First-principles data

With r2SCAN meta-GGA, we obtain for La3RhGa3Ge2 in P-62m a wavelength (dip in reflectance) of 480 nm and a reflectance (dip in reflectance) of 51 %.
Calculations on Mg3Au12Ga in P4/mmm with r2SCAN meta-GGA yield a wavelength (dip in reflectance) of 470 nm and a reflectance (dip in reflectance) of 53 %.
Calculations on PrZn3 in Pnma with r2SCAN meta-GGA yield a wavelength (dip in reflectance) of 500 nm and a reflectance (dip in reflectance) of 53 %.
With r2SCAN meta-GGA, we obtain for ScIr2Ga in Fm-3m a wavelength (dip in reflectance) of 440 nm and a reflectance (dip in reflectance) of 35 %.
With r2SCAN meta-GGA, we obtain for Nb2Pd4Au3 in C2/m a wavelength (dip in reflectance) of 520 nm and a reflectance (dip in reflectance) of 52 %.
Calculations on Y4AgIn in P4/mmm with r2SCAN meta-GGA yield a wavelength (dip in reflectance) of 580 nm and a reflectance (dip in reflectance) of 46 %.
With r2SCAN meta-GGA, we obtain for Sc7Pd2TeSe in Imm2 a wavelength (dip in reflectance) of 410 nm and a reflectance (dip in reflectance) of 33 %.
Calculations on CeAm2N3 in Immm with r2SCAN meta-GGA yield a wavelength (dip in reflectance) of 660 nm and a reflectance (dip in reflectance) of 23 %.
With r2SCAN meta-GGA, we obtain for Mg2Pd4InSn in R-3m a wavelength (dip in reflectance) of 480 nm and a reflectance (dip in reflectance) of 20 %.
With r2SCAN+rVV10, we obtain for La2SiAs in Cmcm a wavelength (dip in reflectance) of 490 nm and a reflectance (dip in reflectance) of 36 %.
With r2SCAN meta-GGA, we obtain for Sc5CoIr4 in P4/mmm a wavelength (dip in reflectance) of 410 nm and a reflectance (dip in reflectance) of 35 %.
With r2SCAN meta-GGA, we obtain for ScZnIn2 in Ama2 a wavelength (dip in reflectance) of 410 nm and a reflectance (dip in reflectance) of 53 %.
Calculations on ScAg5Zn2 in Amm2 with r2SCAN meta-GGA yield a wavelength (dip in reflectance) of 480 nm and a reflectance (dip in reflectance) of 56 %.
With r2SCAN meta-GGA, we obtain for CaMg2Ni in Cmcm a wavelength (dip in reflectance) of 700 nm and a reflectance (dip in reflectance) of 64 %.
With r2SCAN meta-GGA, we obtain for CuAgAl in P21/m a wavelength (dip in reflectance) of 530 nm and a reflectance (dip in reflectance) of 47 %.
With r2SCAN meta-GGA, we obtain for Sc3Au2Ga3 in P-62m a wavelength (dip in reflectance) of 460 nm and a reflectance (dip in reflectance) of 46 %.
With r2SCAN meta-GGA, we obtain for MgMnPt6 in P4/mmm a wavelength (dip in reflectance) of 550 nm and a reflectance (dip in reflectance) of 58 %.
Calculations on Cu5SnAs in P4/mmm with r2SCAN meta-GGA yield a wavelength (dip in reflectance) of 470 nm and a reflectance (dip in reflectance) of 43 %.
With r2SCAN meta-GGA, we obtain for AgAuTe2 in P4/mmm a wavelength (dip in reflectance) of 580 nm and a reflectance (dip in reflectance) of 35 %.
With r2SCAN+rVV10, we obtain for La6As3TeSe2 in C2/m a wavelength (dip in reflectance) of 420 nm and a reflectance (dip in reflectance) of 25 %.
Calculations on HfCo2Ga3 in P6/mmm with r2SCAN meta-GGA yield a wavelength (dip in reflectance) of 470 nm and a reflectance (dip in reflectance) of 40 %.
With r2SCAN meta-GGA, we obtain for La2MnAgN in P4/mmm a wavelength (dip in reflectance) of 690 nm and a reflectance (dip in reflectance) of 44 %.
With r2SCAN meta-GGA, we obtain for Mg2Au3Al2 in C2/m a wavelength (dip in reflectance) of 580 nm and a reflectance (dip in reflectance) of 63 %.
With r2SCAN meta-GGA, we obtain for Y3Pd2Zn in P-3m1 a wavelength (dip in reflectance) of 400 nm and a reflectance (dip in reflectance) of 27 %.
Calculations on LiRhGa2 in Fm-3m with r2SCAN meta-GGA yield a wavelength (dip in reflectance) of 570 nm and a reflectance (dip in reflectance) of 36 %.
With r2SCAN meta-GGA, we obtain for SrIrBN in P4/nmm a wavelength (dip in reflectance) of 660 nm and a reflectance (dip in reflectance) of 50 %.
Calculations on Ca2Ag3GaSn4 in P-4m2 with r2SCAN meta-GGA yield a wavelength (dip in reflectance) of 470 nm and a reflectance (dip in reflectance) of 55 %.
Calculations on Hf4Rh3Cu in I4/mmm with r2SCAN meta-GGA yield a wavelength (dip in reflectance) of 440 nm and a reflectance (dip in reflectance) of 30 %.
Calculations on EuMn2O3 in P-3m1 with r2SCAN+U yield a wavelength (dip in reflectance) of 620 nm and a reflectance (dip in reflectance) of 12 %.
Calculations on MnFe2Rh3 in P4/mmm with r2SCAN meta-GGA yield a wavelength (dip in reflectance) of 420 nm and a reflectance (dip in reflectance) of 57 %.
With r2SCAN meta-GGA, we obtain for Hf2Pt3Cu in P4mm a wavelength (dip in reflectance) of 670 nm and a reflectance (dip in reflectance) of 32 %.
With r2SCAN meta-GGA, we obtain for Ti3Rh2Zn3 in P-62m a wavelength (dip in reflectance) of 740 nm and a reflectance (dip in reflectance) of 56 %.